Simulation summary

Task: estimate the HSE06-D3(BJ)//r²SCAN+rVV10 result for the reaction O-H* + HfCl4 → O-HfCl3* + HCl at a full inhibitor layer of butylamine (bound by BuNH2 + OH* → C4H10N* + H2O; 4.2 per nm²), less one molecule per cell, on amorphous HfO2 with 6.7 OH per 100 Å² of surface (1.19 nm² cell) (remark: not checked against measurements; one patch of a glass that a learned potential made).
Answer: reaction energy (from the separated reactants to the adsorbed products) -1.16 eV

Task: estimate the r²SCAN+rVV10 result for adsorbed Si2H6 on a fluorinated wz-ZnO (10-10) surface carrying 11.9 F atoms per nm² (coverage 0.75 per nm², reacted: split into SiH3 (on F) and SiH3 (on O), 1 Si-Si bond opened) (remark: not checked against measurements; electrons probably enter the slab's conduction band, so it's sensitive to the cell and method; the surface is metastable, as it has a lower form; other products may be lower).
Answer: reactive adsorption energy from the gas (negative if exothermic) -1.22 eV

Task: estimate the DFT-HSE06 result for the O-site N dopant in a-InGaZnO4 (at an O site originally bonded to Ga at 1.89 Å, Zn at 2.02 Å, In at 2.18 Å) (remark: a learned potential made the glass; not checked against measurements, and a related check on crystals missed; one site in one model).
Answer: transition level above valence band (+1/-1) 1.37 eV

Q: What does DFT-r2SCAN give for the 17 O atoms (those within 4 Å of the defect) at an O vacancy holding two H (charge 0; as two H on metals; the missing O was bonded to 3 In; nearest metals In at 1.9 Å, In at 2.1 Å, In at 2.1 Å, In at 3.7 Å and In at 3.7 Å) in amorphous In-Ga oxide (In:Ga = 3:1) (remark: not checked against measurements; a learned potential made the glass)?
A: The mean initial-state O 1s binding-energy shift (relative to the same atoms without the defect) is 0.07 eV.

Task: estimate the PBE0-D3(BJ) result for the gas-phase reaction SiCl3(NEt2) → SiHCl3 + EtN=CHMe (remark: not checked against measurements).
Answer: activation enthalpy at 298 K (one step) 274.4 kJ/mol and activation entropy at 298 K and 1 bar (one step) -1 J/(mol K)

Q: What does r²SCAN+rVV10 give for the reaction SnH2* + F* + SiH4(g) → SnH3* + SiH3F(g) at a top Sn atom (originally bonded to 5 O and 1 F) on rutile-structured SnO2(110) after surface fluorination to 9.3 F/nm² (1.29 nm² cell) (remark: not checked against measurements; a state may be metastable; sensitive to the slab's thickness)?
A: The reaction energy of the ligand's uptake is 1.10 eV.

Task: estimate the DFT-PBEsol result for Pb/Ta co-substituted rutile TiO2 (1 Pb and 2 Ta per 8 f.u., each replacing one Ti) (lowest arrangement found, stress-free, space group Cm, the ideal rutile cell's axes a ≤ b) (remark: the same calculation in PBEsol on the r2SCAN+rVV10 structure missed its lab check).
Answer: optical permittivity along a 5.45, optical permittivity along b 5.45 and optical permittivity along c 6.71

Q: What does transition-state theory on rev-vdW-DF2//r²SCAN+rVV10 give for the reaction MoO2Cl2 → MoO2Cl* + Cl* at a full inhibitor layer of (dimethylamino)trimethylsilane (bound by SiMe3(NMe2) → SiC5H14N* + ½ H2; 1.9 per nm²), less one molecule per cell, on bare (0001) face of ruthenium (1.57 nm² cell, gas at 10 Pa) (remark: not checked against measurements; an upper limit; with estimated vibrations)?
A: The log10 of the reaction probability per collision (400 °C) is 0.0.

Q: What does DFT (LDA) give for monoclinic P21/c HfO2 with 18.8% cation-site Cr doping and 4.69% of O sites vacant for charge compensation (stress-free, one quasi-random Hf26Cr6O61 cell) (remark: not checked against measurements; the gap is narrow, which makes responses unsure)?
A: The mean optical permittivity is 5.55.

Task: estimate the optB88-vdW//rev-vdW-DF2 result for the reaction HCOOH* → CHOH* + O* on Rh(211) precovered with 1.7 hfac per nm² (1.78 nm² cell, hfac: hexafluoroacetylacetonate) (remark: the same calculation in rev-vdW-DF2 missed its lab check on clean surfaces' barriers; the search may have missed a lower arrangement of the layer; the clean surface's cell may differ in width).
Answer: energy of the transition state less that on the clean surface, both relative to the gas 0.05 eV

Task: estimate the RPBE on r²SCAN+rVV10 geometries result for Y single atom on free-standing 1L 1T-PtSe2 with one V_Pt (remark: the same calculation in r2SCAN+rVV10 missed its lab check; the atom pulls one of the sheet's from its place; a much deeper state that heals the lattice may be missing; a lower state that displaces an atom of the sheet isn't counted).
Answer: binding energy (at its deepest site, against the free atom, positive if bound) 7.97 eV and energy relative to an adatom on the pristine sheet (at its deepest site) -4.43 eV

Task: estimate the LAK on r²SCAN geometries result for GaN (P63mc) with Zn on 2.78% of the Ga sites (1.2×10²¹ cm⁻³) (periodic array of neutral dopants, at the undoped r2SCAN lattice, no spin-orbit coupling) (remark: the same calculation in HSE06 missed its lab check).
Answer: optical effective mass along c (undoped host with as many holes in rigid bands) 1.47 m_e and optical effective mass perpendicular to c (undoped host with as many holes in rigid bands) 1.45 m_e